Simulation summary

According to r2SCAN with spin-orbit coupling, C₃S₂Ta₄ (space group R3m, rhombohedral) has an average band spin splitting at the Fermi energy calculated with r2SCAN of 50 meV.